First-principles data

crystal, space group, theory, density of states at the Fermi energy [per eV per atom]
Mg6PdBi3, P21/m, r2SCAN+rVV10, 0.19
cubic PtAgSb, F-43m, r²SCAN, 0.46
Sr2GaAl3, Pmm2, r²SCAN, 0.45
tetragonal Y8InSn5, I-4, r²SCAN, 0.54
monoclinic HfTiNi2, P2_1/m, r²SCAN, 0.61
TaIr3, P63/mmc, r²SCAN, 0.33
trigonal AuIn2Te4, P3m1, r2SCAN+rVV10, 0.27
hexagonal Mo15S19, P6_3/m, r²SCAN, 0.52
monoclinic Ti7Zn3, C2/m, r²SCAN, 0.70
tetragonal CaAg2P2, I4/mmm, r²SCAN, 0.38
orthorhombic Y2AuSi3, Fmmm, r²SCAN, 0.32
Zr3PtN, Cmcm, r²SCAN, 0.48